Simulation summary

[r2SCAN+U] monoclinic MnAgF4 (#14): one-dimensional rms displacement of Ag atoms at 0 K = 0.054 Å, one-dimensional rms displacement of Mn atoms at 0 K = 0.042 Å, one-dimensional rms displacement of F atoms at 0 K = 0.068 Å
[r2SCAN] monoclinic cesium persulfate (#14): one-dimensional rms displacement of Cs atoms at 0 K = 0.052 Å, one-dimensional rms displacement of S atoms at 0 K = 0.054 Å, one-dimensional rms displacement of O atoms at 0 K = 0.078 Å
[r2SCAN] CuMgZn2Se4 (I-42m): one-dimensional rms displacement of Cu atoms at 0 K = 0.051 Å, one-dimensional rms displacement of Mg atoms at 0 K = 0.062 Å, one-dimensional rms displacement of Zn atoms at 0 K = 0.050 Å, one-dimensional rms displacement of Se atoms at 0 K = 0.045 Å
[r2SCAN] hexagonal Gd3WO9B (#173): one-dimensional rms displacement of Gd atoms at 0 K = 0.031 Å, one-dimensional rms displacement of W atoms at 0 K = 0.026 Å, one-dimensional rms displacement of B atoms at 0 K = 0.051 Å, one-dimensional rms displacement of O atoms at 0 K = 0.056 Å
[r2SCAN] orthorhombic PtCaO3 (#62): one-dimensional rms displacement of Ca atoms at 0 K = 0.046 Å, one-dimensional rms displacement of Pt atoms at 0 K = 0.025 Å, one-dimensional rms displacement of O atoms at 0 K = 0.056 Å
[r2SCAN+U] SrMn2(PO4)2 (R-3): one-dimensional rms displacement of Sr atoms at 0 K = 0.048 Å, one-dimensional rms displacement of Mn atoms at 0 K = 0.045 Å, one-dimensional rms displacement of P atoms at 0 K = 0.040 Å, one-dimensional rms displacement of O atoms at 0 K = 0.059 Å
[r2SCAN] hexagonal Ag5Sr (#191): one-dimensional rms displacement of Sr atoms at 0 K = 0.051 Å, one-dimensional rms displacement of Ag atoms at 0 K = 0.044 Å
[r2SCAN] tetragonal AlAgSiO4 (#82): one-dimensional rms displacement of Ag atoms at 0 K = 0.048 Å, one-dimensional rms displacement of Al atoms at 0 K = 0.045 Å, one-dimensional rms displacement of Si atoms at 0 K = 0.043 Å, one-dimensional rms displacement of O atoms at 0 K = 0.059 Å
[r2SCAN+U] rhombohedral MoSiP3O11 (#167): one-dimensional rms displacement of Mo atoms at 0 K = 0.033 Å, one-dimensional rms displacement of Si atoms at 0 K = 0.042 Å, one-dimensional rms displacement of P atoms at 0 K = 0.041 Å, one-dimensional rms displacement of O atoms at 0 K = 0.059 Å
[r2SCAN] tetragonal Eu4Na5Si4O16F (#82): one-dimensional rms displacement of Na atoms at 0 K = 0.074 Å, one-dimensional rms displacement of Eu atoms at 0 K = 0.032 Å, one-dimensional rms displacement of Si atoms at 0 K = 0.041 Å, one-dimensional rms displacement of O atoms at 0 K = 0.061 Å, one-dimensional rms displacement of F atoms at 0 K = 0.066 Å
[r2SCAN+U] orthorhombic rubidium vanadyl phosphate (#19): one-dimensional rms displacement of Rb atoms at 0 K = 0.051 Å, one-dimensional rms displacement of V atoms at 0 K = 0.042 Å, one-dimensional rms displacement of P atoms at 0 K = 0.043 Å, one-dimensional rms displacement of O atoms at 0 K = 0.065 Å
[r2SCAN] cubic Sc2CdS4 (#227): one-dimensional rms displacement of Cd atoms at 0 K = 0.043 Å, one-dimensional rms displacement of Sc atoms at 0 K = 0.048 Å, one-dimensional rms displacement of S atoms at 0 K = 0.051 Å
[r2SCAN] YBO3 (Cmcm): one-dimensional rms displacement of Y atoms at 0 K = 0.034 Å, one-dimensional rms displacement of B atoms at 0 K = 0.049 Å, one-dimensional rms displacement of O atoms at 0 K = 0.052 Å
[r2SCAN] monoclinic LiGeTaO5 (#14): one-dimensional rms displacement of Li atoms at 0 K = 0.090 Å, one-dimensional rms displacement of Ge atoms at 0 K = 0.035 Å, one-dimensional rms displacement of Ta atoms at 0 K = 0.028 Å, one-dimensional rms displacement of O atoms at 0 K = 0.058 Å
[r2SCAN] scheelite thorium germanate: one-dimensional rms displacement of Th atoms at 0 K = 0.027 Å, one-dimensional rms displacement of Ge atoms at 0 K = 0.033 Å, one-dimensional rms displacement of O atoms at 0 K = 0.056 Å
[r2SCAN] FeRuTe4 (P2/m): one-dimensional rms displacement of Fe atoms at 0 K = 0.038 Å, one-dimensional rms displacement of Ru atoms at 0 K = 0.031 Å, one-dimensional rms displacement of Te atoms at 0 K = 0.032 Å